Computed values

compound & symmetry & system & theory & result \\
\hline
B$_8$Co$_3$Fe$_5$ & #25 & C at the B position ($\mathrm{C_{B}}$) (site 6 of 8), doped with 12.5% carbon & r2SCAN & N(E) within ~0.4 eV of E$_F$ 0.542 states/eV per atom; spin polarisation in the vicinity of the Fermi level -17.65 %; M$_{tot}$ per cell 5.104 μB; maximum local spin moment 1.679 μB \\
CoGaGe & #62 & Al at the Co position ($\mathrm{Al_{Co}}$), on 1 of 8 sublattice sites & r2SCAN & a 7.850 Å; lattice constant b 4.005 Å; length of lattice vector c 5.641 Å; avg. dopant–NN distance (10 neighbors) 2.578 Å; per-atom volume change ΔV/V$_0$ 2.721 % \\
BaCaZn & #129 & - & PET-OMAD-S (machine-learned potential) & bulk modulus K 18 GPa \\
Al$_5$As$_3$InN$_3$ & #8 & Ge at the As position ($\mathrm{Ge_{As}}$) (site 2 of 3), on 1 of 9 sublattice sites & HSE06 & calculated E$_{LUMO}$ − E$_{HOMO}$ 0.000 eV \\